Calculations on the gas-phase reaction InH2Me → InHMe + H with a collision-limit estimate on CCSD(T)//PBE0-D3(BJ) (remark: not checked against measurements) yield an upper limit of log10 k∞ (k∞ in s⁻¹) at 200 °C of -16.4, an upper limit of log10 k∞ (k∞ in s⁻¹) at 300 °C of -10.6 and an upper limit of log10 k∞ (k∞ in s⁻¹) at 400 °C of -6.6. With a collision-limit estimate on ωB97M(2)//PBE0-D3(BJ), we obtain for the gas-phase reaction HfCl3(OAc) → HfCl3 + OAc (remark: not checked against measurements) an upper limit of log10 k∞ (k∞ in s⁻¹) at 200 °C of -41.4, an upper limit of log10 k∞ (k∞ in s⁻¹) at 300 °C of -30.8 and an upper limit of log10 k∞ (k∞ in s⁻¹) at 400 °C of -23.4. With a collision-limit estimate on ωB97M-V//PBE0-D3(BJ), we obtain for the gas-phase reaction InMe2(OSiH3) → InMe2 + OSiH3 (remark: not checked against measurements) an upper limit of log10 k∞ (k∞ in s⁻¹) at 200 °C of -27.9, an upper limit of log10 k∞ (k∞ in s⁻¹) at 300 °C of -19.8 and an upper limit of log10 k∞ (k∞ in s⁻¹) at 400 °C of -14.1. Calculations on the gas-phase reaction PbMe → Pb + Me with a collision-limit estimate on ωB97M-V//PBE0-D3(BJ) (remark: not checked against measurements; spin-orbit coupling is treated only roughly) yield an upper limit of log10 k∞ (k∞ in s⁻¹) at 200 °C of -0.9, an upper limit of log10 k∞ (k∞ in s⁻¹) at 300 °C of 1.9 and an upper limit of log10 k∞ (k∞ in s⁻¹) at 400 °C of 3.8. Calculations on the gas-phase reaction TaCl(NH2)4 → TaCl(NH2)3 + NH2 with a collision-limit estimate on ωB97M-V//PBE0-D3(BJ) (remark: not checked against measurements) yield an upper limit of log10 k∞ (k∞ in s⁻¹) at 200 °C of -20.2, an upper limit of log10 k∞ (k∞ in s⁻¹) at 300 °C of -13.4 and an upper limit of log10 k∞ (k∞ in s⁻¹) at 400 °C of -8.6. Calculations on the gas-phase reaction Sc(acnac)3 → Sc(acnac)2 + acnac (acnac: 4-methylamino-3-penten-2-onato) with a collision-limit estimate on PBE0-D3(BJ) (remark: not checked against measurements; the functionals disagree widely) yield an upper limit of log10 k∞ (k∞ in s⁻¹) at 200 °C of -23.9, an upper limit of log10 k∞ (k∞ in s⁻¹) at 300 °C of -16.0 and an upper limit of log10 k∞ (k∞ in s⁻¹) at 400 °C of -10.4. Calculations on the gas-phase reaction CoCp(chd) → Co(chd) + Cp (chd: 1,3-cyclohexadiene) with a collision-limit estimate on ωB97M(2)//PBE0-D3(BJ) (remark: not checked against measurements; far from the other functionals; a ground state's spin is unsure) yield an upper limit of log10 k∞ (k∞ in s⁻¹) at 200 °C of -48.1, an upper limit of log10 k∞ (k∞ in s⁻¹) at 300 °C of -36.0 and an upper limit of log10 k∞ (k∞ in s⁻¹) at 400 °C of -27.5. With a collision-limit estimate on ωB97M(2)//PBE0-D3(BJ), we obtain for the gas-phase reaction YCl2(NH2) → YCl2 + NH2 (remark: not checked against measurements) an upper limit of log10 k∞ (k∞ in s⁻¹) at 200 °C of -28.2, an upper limit of log10 k∞ (k∞ in s⁻¹) at 300 °C of -20.2 and an upper limit of log10 k∞ (k∞ in s⁻¹) at 400 °C of -14.6. Calculations on the gas-phase reaction SnPh4 → SnPh3 + Ph with a collision-limit estimate on PBE0-D3(BJ) (remark: not checked against measurements) yield an upper limit of log10 k∞ (k∞ in s⁻¹) at 200 °C of -15.5, an upper limit of log10 k∞ (k∞ in s⁻¹) at 300 °C of -9.2 and an upper limit of log10 k∞ (k∞ in s⁻¹) at 400 °C of -4.9. Calculations on the gas-phase reaction AsMe2(NHMe) → AsMe2 + NHMe with a collision-limit estimate on ωB97M-V//PBE0-D3(BJ) (remark: not checked against measurements) yield an upper limit of log10 k∞ (k∞ in s⁻¹) at 200 °C of -9.6, an upper limit of log10 k∞ (k∞ in s⁻¹) at 300 °C of -4.6 and an upper limit of log10 k∞ (k∞ in s⁻¹) at 400 °C of -1.1. Calculations on the gas-phase reaction AuMe3(thf) → AuMe3 + THF (thf: tetrahydrofuran) with a collision-limit estimate on r²SCAN-D4//PBE0-D3(BJ) (remark: not checked against measurements) yield an upper limit of log10 k∞ (k∞ in s⁻¹) at 200 °C of 9.8, an upper limit of log10 k∞ (k∞ in s⁻¹) at 300 °C of 11.4 and an upper limit of log10 k∞ (k∞ in s⁻¹) at 400 °C of 12.4. With a collision-limit estimate on ωB97M-V//PBE0-D3(BJ), we obtain for the gas-phase reaction PCl2(OEt) → PCl2 + OEt (remark: not checked against measurements) an upper limit of log10 k∞ (k∞ in s⁻¹) at 200 °C of -20.5, an upper limit of log10 k∞ (k∞ in s⁻¹) at 300 °C of -13.4 and an upper limit of log10 k∞ (k∞ in s⁻¹) at 400 °C of -8.5. With a collision-limit estimate on ωB97M(2)//PBE0-D3(BJ), we obtain for the gas-phase reaction LaCp2(SMe) → LaCp2 + SMe (remark: not checked against measurements) an upper limit of log10 k∞ (k∞ in s⁻¹) at 200 °C of -22.6, an upper limit of log10 k∞ (k∞ in s⁻¹) at 300 °C of -15.6 and an upper limit of log10 k∞ (k∞ in s⁻¹) at 400 °C of -10.6. Calculations on the gas-phase reaction BCl2(OiPr) → BCl(OiPr) + Cl with a collision-limit estimate on PBE0-D3(BJ) (remark: not checked against measurements) yield an upper limit of log10 k∞ (k∞ in s⁻¹) at 200 °C of -37.2, an upper limit of log10 k∞ (k∞ in s⁻¹) at 300 °C of -27.7 and an upper limit of log10 k∞ (k∞ in s⁻¹) at 400 °C of -21.0. Calculations on the gas-phase reaction MoI → Mo + I with a collision-limit estimate on r²SCAN-D4//PBE0-D3(BJ) (remark: not checked against measurements) yield an upper limit of log10 k∞ (k∞ in s⁻¹) at 200 °C of -12.8, an upper limit of log10 k∞ (k∞ in s⁻¹) at 300 °C of -8.1 and an upper limit of log10 k∞ (k∞ in s⁻¹) at 400 °C of -4.8. Calculations on the gas-phase reaction SnCl2(NH2)2 → SnCl2(NH2) + NH2 with a collision-limit estimate on r²SCAN-D4//PBE0-D3(BJ) (remark: not checked against measurements) yield an upper limit of log10 k∞ (k∞ in s⁻¹) at 200 °C of -11.6, an upper limit of log10 k∞ (k∞ in s⁻¹) at 300 °C of -6.4 and an upper limit of log10 k∞ (k∞ in s⁻¹) at 400 °C of -2.7. Calculations on the gas-phase reaction [Zr(OiPr)4]2 → 2 Zr(OiPr)4 with a collision-limit estimate on ωB97M-V//PBE0-D3(BJ) (remark: not checked against measurements) yield an upper limit of log10 k∞ (k∞ in s⁻¹) at 200 °C of 6.3, an upper limit of log10 k∞ (k∞ in s⁻¹) at 300 °C of 9.3 and an upper limit of log10 k∞ (k∞ in s⁻¹) at 400 °C of 11.5. Calculations on the gas-phase reaction MoCp(CO)2(NO) → MoCp(CO)2 + NO with a collision-limit estimate on ωB97M(2)//PBE0-D3(BJ) (remark: not checked against measurements; a ground state's spin is unsure) yield an upper limit of log10 k∞ (k∞ in s⁻¹) at 200 °C of -20.6, an upper limit of log10 k∞ (k∞ in s⁻¹) at 300 °C of -13.7 and an upper limit of log10 k∞ (k∞ in s⁻¹) at 400 °C of -8.8. With a collision-limit estimate on ωB97M-V//PBE0-D3(BJ), we obtain for the gas-phase reaction AlMe2Cl(NH2Me) → AlMe2Cl + MeNH2 (remark: not checked against measurements) an upper limit of log10 k∞ (k∞ in s⁻¹) at 200 °C of 4.4, an upper limit of log10 k∞ (k∞ in s⁻¹) at 300 °C of 6.8 and an upper limit of log10 k∞ (k∞ in s⁻¹) at 400 °C of 8.4. Calculations on the gas-phase reaction Ga(NMe2)(OiPr)2 → Ga(OiPr)2 + NMe2 with a collision-limit estimate on ωB97M-V//PBE0-D3(BJ) (remark: not checked against measurements) yield an upper limit of log10 k∞ (k∞ in s⁻¹) at 200 °C of -14.0, an upper limit of log10 k∞ (k∞ in s⁻¹) at 300 °C of -8.2 and an upper limit of log10 k∞ (k∞ in s⁻¹) at 400 °C of -4.1. With a collision-limit estimate on ωB97M-V//PBE0-D3(BJ), we obtain for the gas-phase reaction Mo(NtBu)2(OtBu)2 → Mo(NtBu)2(OtBu) + OtBu (remark: not checked against measurements) an upper limit of log10 k∞ (k∞ in s⁻¹) at 200 °C of -20.7, an upper limit of log10 k∞ (k∞ in s⁻¹) at 300 °C of -13.2 and an upper limit of log10 k∞ (k∞ in s⁻¹) at 400 °C of -8.0. Calculations on the gas-phase reaction ZnMe(OEt) → Zn(OEt) + Me with a collision-limit estimate on CCSD(T)//PBE0-D3(BJ) (remark: not checked against measurements) yield an upper limit of log10 k∞ (k∞ in s⁻¹) at 200 °C of -18.3, an upper limit of log10 k∞ (k∞ in s⁻¹) at 300 °C of -12.0 and an upper limit of log10 k∞ (k∞ in s⁻¹) at 400 °C of -7.6. With a collision-limit estimate on PBE0-D3(BJ), we obtain for the gas-phase reaction WOF4(AsH3) → WOF4 + AsH3 (remark: not checked against measurements; at the collision or kT/h limit) an upper limit of log10 k∞ (k∞ in s⁻¹) at 400 °C of 13.1. Calculations on the gas-phase reaction Ti(CH2SiMe3)Cl3 → TiCl3 + CH2SiMe3 with a collision-limit estimate on r²SCAN-D4//PBE0-D3(BJ) (remark: not checked against measurements) yield an upper limit of log10 k∞ (k∞ in s⁻¹) at 200 °C of -6.5, an upper limit of log10 k∞ (k∞ in s⁻¹) at 300 °C of -1.9 and an upper limit of log10 k∞ (k∞ in s⁻¹) at 400 °C of 1.3.